Calculated properties

## AlN(10-10) surface with each top-layer Al capped by one NH<sub>2</sub> and each top-layer N by one H, band of the bend of NH bonded to Al and Hf (the lower in wavenumber of 2 such; one mode per cell) at the reacting site after the step N-H* + HfCl4 → N-HfCl3* + HCl, 0.9 nm² per periodic cell
rev-vdW-DF2 results
remark: the product may have lower forms
harmonic frequency: 768 cm-1

## hydroxylated monoclinic HfO<sub>2</sub> (-111) facet with 2.3 terminal OH and 2.3 μ-OH groups per nm², surface O atom (bonded to 3 Hf; 1.7 Å below the surface's top heavy atom; one of 3 alike)
HSE06 ΔSCF on r2SCAN+rVV10 geometries results
remark: its lab check passed, but had no case like this
O 1s XPS binding energy on the vacuum scale with single-line experimental calibration: 535.10 eV
O 1s core-level shift with respect to the substrate line: -0.09 eV

## the reaction CNH2* → NH2* + C* on Ru/Si-terminated CsCl-type RuSi(110)
harmonic transition-state theory on optB88-vdW//rev-vdW-DF2 results
remark: the same calculation in rev-vdW-DF2 missed its lab check on barriers; the surface itself rearranges
decadic logarithm of the forward rate coefficient in s⁻¹ at 200 °C: 1.5
decadic logarithm of the forward rate coefficient in s⁻¹ at 300 °C: 3.6
decadic logarithm of the forward rate coefficient in s⁻¹ at 400 °C: 5.1

## Hf<sub>0.5</sub>Zr<sub>0.5</sub>O<sub>2</sub> + 6.25 at.% Ce (cation basis), orthorhombic Pbca, antipolar, polar-phase (111) in-plane lattice, ε<sub>∥</sub> = -3%, this phase in its lowest-energy epitaxial orientation, single quasirandom Hf<sub>15</sub>Zr<sub>15</sub>Ce<sub>2</sub>O<sub>64</sub> supercell
HSE06 on r2SCAN+rVV10 geometries results
remark: not checked against measurements
highest occupied level relative to that of the polar Pca2_1 film, aligned at the anions: -0.12 eV
anion-aligned conduction band edge, with the polar Pca21 film's conduction band edge as zero: 0.07 eV